Computed values

reactant complex of the gas-phase abstraction Pt(CH3)3Cp + F → Pt(CH2)(CH3)2Cp + HF, doublet by ωB97X-D3(BJ) -> distance between the C and H atoms whose bond is broken in the reaction 1.10 Å, Mayer bond order of the reaction's scissile C–H bond 0.95, r_F–H (bond formed during the reaction) 2.62 Å, bond order (Mayer) of the F–H bond formed on going from reactants to products 0.00
reactant-side complex along the gas-phase abstraction path from Ga(C₂H₅)₃ + CF₃ to Ga(CH₃CH)(C₂H₅)₂ + CHF₃, doublet by ωB97X-D3(BJ) -> distance between the C and H atoms whose bond is broken in the reaction 1.10 Å, Mayer bond order of the reaction's scissile C–H bond 0.93, r_C–H (bond formed during the reaction) 3.04 Å, bond order (Mayer) of the C–H bond formed on going from reactants to products 0.00
the transition state of the gas-phase abstraction Co(tmeda)Cl2 + NH2 → Co(CH3N(CH2)CH2CH2N(CH3)CH3)Cl2 + NH3, triplet path; tmeda: tetramethylethylenediamine by ωB97X-D3(BJ) -> C-H distance (breaking bond) 1.28 Å, C-H Mayer bond order (breaking bond) 0.63, N-H distance (forming bond) 1.38 Å, MBO(N···H) for the bond being formed 0.39